DFT results

crystal  space group  method  computed band gap with SOC [eV]
Zn₅AuCo  P4/mmm, No. 123  DFT (r2SCAN)  0.00